Compound  Symmetry  Method  Static k value  lab value
Zr3SiO8  I-42m, #121  r²SCAN  21.1  -
Pb2WO5  C2/m, #12  r2SCAN+U  18.1  Pb2WO5 (phase not stated): static permittivity 16.4 (ceramic, microwave frequency)